First-principles data

| Crystal | Symmetry | Case | Functional | Remark | E_f [eV] |
|---|---|---|---|---|---|
| AlGaInP₃ | #44 | neutral P-site vacancy (next to 2 Al and 2 Ga), relative to the pure elements, supercell of 30 atoms | GGA-PBE | doubtful: it includes the strain energy of another functional's geometry | 3.55 |
| AlNbTiC | #187 | neutral He interstitial, relative to the pure elements, supercell of 32 atoms | PET-OMat-S (machine-learned potential) | - | 1.46 |
| SnSb₂S₂Te₂ | #160 | neutral Sn-site vacancy, relative to the pure elements, supercell of 28 atoms | rev-vdW-DF2 | doubtful | 1.94 |
| Al₂Ru₂LaB | #123 | neutral Ru on the Al site, relative to the pure elements, supercell of 24 atoms | optB88-vdW | doubtful: it includes the strain energy of another functional's geometry | 2.21 |
| Zn₃MgO₄ | #38 | neutral Zn-site vacancy (site 1 of 2), relative to the pure elements, supercell of 32 atoms | GGA-PBE | doubtful: it includes the strain energy of another functional's geometry | 5.50 |
| ZrHf₃O₈ | #38 | neutral Hf self-interstitial, relative to the pure elements, supercell of 24 atoms | GGA-PBEsol | doubtful | 4.23 |
| MgAlB4 | Immm | neutral Mg vacancy, 24-atom cell, from the pure elements | r²SCAN | - | 2.12 |
| zinc-blende gallium mononitride | - | neutral H interstitial, Ga-rich environment, 32 atoms per supercell | LDA | doubtful: it includes the strain energy of another functional's geometry | 2.61 |
| LiMg2Pt | Fm-3m | neutral Li vacancy, 32-atom cell, from the pure elements | r²SCAN+rVV10 | doubtful: it includes the strain energy of another functional's geometry | 0.48 |
| Ge3Si7 | C2 | neutral Ge-on-Si antisite (site 3 of 4), 30-atom cell, Ge-rich | GGA-PBE | - | 0.04 |
| Pt₂LaSi₂ | #139 | neutral Si self-interstitial, relative to the pure elements, supercell of 25 atoms | GGA-PBEsol | - | 3.18 |
| NbZr₃N₄ | #65 | neutral N-site vacancy (next to 1 Nb and 5 Zr), relative to the pure elements, supercell of 32 atoms | SevenNet-l3i5 (machine-learned potential) | - | 3.00 |